Computed values

Compound & Space group & Case & Theory & Remark & Result \\
\hline
rutile SnO$_2$ & P4$_2$/mnm & S substitutional on O (S$_{O}$), net spin 0 μB at charge +6 and 1 μB at charge +5, in a metastable form at charge +5 & HSE06 & it has rearranged away from the named sites; one charge is never the lowest (negative U); the same atoms are lower as another defect; an unsure charge correction; one vibration describes it poorly; from an extrapolated curve; such values missed their lab check & S$_{HR}$ in charge state +5, from the geometry of charge state +6 86 \\
alpha-quartz GeO$_2$ & - & Mg substitutional on Ge (Mg$_{Ge}$), net spin 0 μB at charge 0 and 1 μB at charge -1, in a metastable form at charge -1 & HISS & it has rearranged away from the named sites; one vibration describes it poorly; such values missed their lab check & S$_{HR}$ in charge state 0, from the geometry of charge state -1 97; 1D effective phonon energy ħΩ, charge 0, 0/-1 CCD 26 meV; 1D effective phonon energy ħΩ, charge -1, 0/-1 CCD 29 meV; full width at half maximum of the emission band at 0 K for hole capture at charge -1 0.59 eV \\
beta-Si$_3$N$_4$ & - & P–Ge complex (P$_{Si}$–Ge$_{Si}$), net spin 1 μB at charge 0 and 0 μB at charge -1, in a metastable form at charge 0 & DD-r²SCAN & one charge is never the lowest (negative U); it has rearranged away from the named sites; one vibration describes it poorly; such values missed their lab check & S$_{HR}$ in charge state 0, from the geometry of charge state -1 28; 1D effective phonon energy ħΩ, charge 0, 0/-1 CCD 67 meV; S$_{HR}$ in charge state -1, from the geometry of charge state 0 68; 1D effective phonon energy ħΩ, charge -1, 0/-1 CCD 46 meV; full width at half maximum of the emission band at 0 K for hole capture at charge -1 0.52 eV \\
A-La$_2$O$_3$ & - & Ge substitutional on La (Ge$_{La}$), net spin 0 μB at charge -1 and 1 μB at charge -2 & DD-r²SCAN & one charge is never the lowest (negative U); one vibration describes it poorly; such values missed their lab check & S$_{HR}$ in charge state -1, from the geometry of charge state -2 74; 1D effective phonon energy ħΩ, charge -1, -1/-2 CCD 26 meV; 1D effective phonon energy ħΩ, charge -2, -1/-2 CCD 19 meV \\
Si & - & As–As complex (As$_{Si}$–As$_{Si}$), net spin 1 μB at charge +1 and 0 μB at charge 0 & HISS & it has rearranged away from the named sites; the pair isn't bound at some charges; one vibration describes it poorly; such values missed their lab check & S$_{HR}$ in charge state +1, from the geometry of charge state 0 52; 1D effective phonon energy ħΩ, charge +1, +1/0 CCD 15 meV; S$_{HR}$ in charge state 0, from the geometry of charge state +1 12; 1D effective phonon energy ħΩ, charge 0, +1/0 CCD 12 meV; PL FWHM (0 K, electron capture, initial charge +1) 0.05 eV; full width at half maximum of the emission band at 0 K for hole capture at charge 0 0.17 eV \\
alpha-Al$_2$O$_3$ & R-3c & H–Ga complex (H$_{i}$–Ga$_{Al}$), net spin 0 μB at charge +1 and 1 μB at charge 0, in a metastable form at charge +1 & HISS & one charge is never the lowest (negative U); one vibration describes it poorly; from an extrapolated curve; such values missed their lab check & S$_{HR}$ in charge state 0, from the geometry of charge state +1 58 \\
O1 Zn1 & - & P substitutional on O (P$_{O}$), net spin 0 μB at charge +1 and 1 μB at charge 0 & HISS & one charge is never the lowest (negative U); a lower electronic state was found; one vibration describes it poorly; from an extrapolated curve; such values missed their lab check & S$_{HR}$ in charge state 0, from the geometry of charge state +1 95 \\
quartz (SiO$_2$) & P3$_2$21 & H–F complex (H$_{i}$–F$_{O}$), net spin 0 μB at charge +2 and 1 μB at charge +1, in a metastable form at charge +1 & HISS & one charge is never the lowest (negative U); the pair isn't bound at some charges; one vibration describes it poorly; from an extrapolated curve; such values missed their lab check & S$_{HR}$ in charge state +1, from the geometry of charge state +2 120 \\
InGaZnO4 & P2/m & interstitial F next to interstitial F, with its cations ordered, net spin 0 μB at charge 0 and 1 μB at charge -1, in a metastable form at charge 0 & HISS & a lower electronic state was found; it has rearranged away from the named sites; one charge is never the lowest (negative U); one vibration describes it poorly; such values missed their lab check & S$_{HR}$ in charge state 0, from the geometry of charge state -1 97; 1D effective phonon energy ħΩ, charge 0, 0/-1 CCD 32 meV; 1D effective phonon energy ħΩ, charge -1, 0/-1 CCD 51 meV \\
anatase TiO2 & I41/amd & N on O's site, net spin 1 μB at charge +4 and 2 μB at charge +3, in a metastable form at charge +4 & DD-r²SCAN & it has rearranged away from the named sites; one charge is never the lowest (negative U); one vibration describes it poorly; such values missed their lab check & S$_{HR}$ in charge state +4, from the geometry of charge state +3 24; 1D effective phonon energy ħΩ, charge +4, +4/+3 CCD 95 meV; 1D effective phonon energy ħΩ, charge +3, +4/+3 CCD 38 meV \\
hexagonal BN & - & B on the N site (B$_{N}$), net spin 1 μB at charge -1 and 0 μB at charge -2 & HISS & one vibration describes it poorly; such values missed their lab check & S$_{HR}$ in charge state -1, from the geometry of charge state -2 33; 1D effective phonon energy ħΩ, charge -1, -1/-2 CCD 39 meV; S$_{HR}$ in charge state -2, from the geometry of charge state -1 13; 1D effective phonon energy ħΩ, charge -2, -1/-2 CCD 65 meV; full width at half maximum of the emission band at 0 K for hole capture at charge -2 0.57 eV \\
bixbyite Y$_2$O$_3$ & - & Ni substitutional on Y (Ni$_{Y}$), on the Y site with 6 O neighbours at a mean 2.28 Å, net spin 1 μB at charge -2 and 0 μB at charge -3, in a metastable form at charge -3 & HISS & it has rearranged away from the named sites; a lower electronic state was found; one charge would lose its carrier to a band; one vibration describes it poorly; such values missed their lab check & S$_{HR}$ in charge state -2, from the geometry of charge state -3 50; 1D effective phonon energy ħΩ, charge -2, -2/-3 CCD 26 meV; S$_{HR}$ in charge state -3, from the geometry of charge state -2 68; 1D effective phonon energy ħΩ, charge -3, -2/-3 CCD 24 meV \\
β-Ga2O3 & C2/m & K on Ga's site, on the Ga site with 6 O neighbours at a mean 2.00 Å, net spin 0 μB at charge 0 and 1 μB at charge -1 & DD-r²SCAN & a lower electronic state was found; one charge is never the lowest (negative U); one vibration describes it poorly; from an extrapolated curve; such values missed their lab check & S$_{HR}$ in charge state -1, from the geometry of charge state 0 130 \\
baddeleyite-type HfO$_2$ & - & Li–Sr complex (Li$_{i}$–Sr$_{Hf}$), net spin 0 μB at charge +1 and 1 μB at charge 0 & r²SCAN & one charge is never the lowest (negative U); one vibration describes it poorly; from an extrapolated curve; such values missed their lab check & S$_{HR}$ in charge state +1, from the geometry of charge state 0 59 \\
diamond (C) & - & H–Al complex (H$_{i}$–Al$_{C}$), net spin 0 μB at charge 0 and 1 μB at charge -1 & HISS & the pair isn't bound at some charges; one vibration describes it poorly; such values missed their lab check & S$_{HR}$ in charge state 0, from the geometry of charge state -1 14; 1D effective phonon energy ħΩ, charge 0, 0/-1 CCD 141 meV; 1D effective phonon energy ħΩ, charge -1, 0/-1 CCD 110 meV; full width at half maximum of the emission band at 0 K for hole capture at charge -1 0.21 eV \\
Hf1 O4 Zr1 & Pc & vacant Hf site (Va$_{Hf}$), net spin 0 μB at charge -2 and 1 μB at charge -3, in a metastable form at charge -3 & HISS & a lower electronic state was found; one charge is never the lowest (negative U); one vibration describes it poorly; such values missed their lab check & S$_{HR}$ in charge state -2, from the geometry of charge state -3 38; 1D effective phonon energy ħΩ, charge -2, -2/-3 CCD 96 meV; 1D effective phonon energy ħΩ, charge -3, -2/-3 CCD 52 meV \\
bixbyite In$_2$O$_3$ & Ia-3 & Te substitutional on O (Te$_{O}$), net spin 0 μB at charge +6 and 1 μB at charge +5, in a metastable form at charge +6 & HSE06 & it has rearranged away from the named sites; a lower state was found; one charge is never the lowest (negative U); an unsure charge correction; one vibration describes it poorly; such values missed their lab check & S$_{HR}$ in charge state +6, from the geometry of charge state +5 51; 1D effective phonon energy ħΩ, charge +6, +6/+5 CCD 30 meV; 1D effective phonon energy ħΩ, charge +5, +6/+5 CCD 25 meV \\
Te1 Zn1 & - & Cl substitutional on Te (Cl$_{Te}$), net spin 1 μB at charge 0 and 0 μB at charge -1 & HSE06 & one charge is never the lowest (negative U); one vibration describes it poorly; from an extrapolated curve; such values missed their lab check & S$_{HR}$ in charge state -1, from the geometry of charge state 0 81 \\
wurtzite BeO & P63mc & vacancy of O, net spin 1 μB at charge -3 and 0 μB at charge -4, in a metastable form at charge -3 & DD-r²SCAN & one charge is never the lowest (negative U); the same atoms are lower as another defect; an unsure charge correction; one vibration describes it poorly; such values missed their lab check & S$_{HR}$ in charge state -3, from the geometry of charge state -4 24; 1D effective phonon energy ħΩ, charge -3, -3/-4 CCD 76 meV; S$_{HR}$ in charge state -4, from the geometry of charge state -3 20; 1D effective phonon energy ħΩ, charge -4, -3/-4 CCD 62 meV \\